First-principles data

DFT-r2SCAN predicts that Al3As2LiSe2 (space group P-4m2, No. 115) has a calculated smallest direct gap of 2.263 eV. HSE12+SOC predicts that α-Bi2SeO5 (space group Aem2) (+1.6% uniaxial strain along [001]) has a calculated smallest direct gap of 4.130 eV. DFT-HSE06 gives Al3As3Ga4Sb4 (space group R3m, No. 160) a calculated smallest direct gap of 0.327 eV. M08-SO gives Ag2Cl6Zr (space group R-3, No. 148) (-1% (0001) biaxial strain) a calculated smallest direct gap of 7.057 eV. HSE12 predicts that Cd3Hg2Te5 (space group Imm2, No. 44) has a calculated smallest direct gap of 1.054 eV. WC predicts that MgZnGe2As4 (space group I-4) has a calculated smallest direct gap of 0.278 eV. HISS gives MoO4S4W3 (space group Pm, No. 6) (-3% axial strain in the [100] direction) a calculated smallest direct gap of 2.194 eV. DFT-HSE06 gives Al4NP2Sb (space group P-4m2) a calculated smallest direct gap of 0.796 eV, a shear modulus (Hill average) of 49.60 GPa, a Young's modulus (Hill average) of 126.5 GPa, an elastic constant C11 of 174.9 GPa, an elastic constant C12 of 55.71 GPa and an elastic constant C13 of 68.70 GPa. GW (G0W0@PBEsol) gives post-perovskite calcium stannate (-1% axial strain in the [100] direction) a calculated smallest direct gap of 4.363 eV. PBE0 predicts that As2B2GaN (space group P3m1, No. 156) has a calculated smallest direct gap of 1.561 eV. HSEsol predicts that Cl2HfI4Rb2 (space group C2/m, No. 12) (-1% axial strain in the [100] direction) has a calculated smallest direct gap of 3.301 eV, an energy relative to the unstrained cell of 0.253 meV/atom and a uniaxial stress, positive in tension of -0.219 GPa. DFT-r2SCAN gives CsZn4P2As (space group P4/mmm) a calculated smallest direct gap of 0.458 eV. DFT-r2SCAN gives Cu2Ga2S3Se (space group Cm, No. 8) a calculated smallest direct gap of 0.671 eV. In experiments on CuGaS1.5Se0.5 (alloy, I-42d), the optical gap is 2.14 eV (temperature not clearly stated, probably 77 K, absorption). DFT-HSE06 gives KO4TaTl2 (space group Cm, No. 8) a calculated smallest direct gap of 4.112 eV. DFT-r2SCAN gives CdO4Sc2 (space group P-42m, No. 111) a calculated smallest direct gap of 3.381 eV. DFT-HSE06 gives CsKZn2P2 (space group P-3m1) a calculated smallest direct gap of 1.504 eV. r2SCAN+rVV10 predicts that CuSe3SrY (space group Cmcm, No. 63) has a calculated smallest direct gap of 1.549 eV. DFT-r2SCAN gives SrNa6F8 (space group R-3) (on the lattice of SrAg6F8) a calculated smallest direct gap of 6.022 eV. M06-SX gives chalcopyrite zinc silicon nitride a calculated smallest direct gap of 5.099 eV. DD-PBE0 gives MgO3Pd (space group P6_322, No. 182) a calculated smallest direct gap of 3.163 eV. DFT-HSE06 gives F4LuS4Sc3 (space group I4mm, No. 107) (+0.75% (110) biaxial strain) a calculated smallest direct gap of 1.687 eV, an energy relative to the unstrained cell of 0.885 meV/atom and a mean in-plane stress, positive in tension of 1.306 GPa. TASK gives O4SiSn (space group Cmmm, No. 65) (-3% (001) biaxial strain) a calculated smallest direct gap of 4.610 eV. RS-DDH predicts that Ga3PAs2 (space group P3m1) (+1.5% uniaxial strain along [0001]) has a calculated smallest direct gap of 1.234 eV. revPBE0 predicts that cesium nitrite (space group Imm2, No. 44) has a calculated smallest direct gap of 5.419 eV.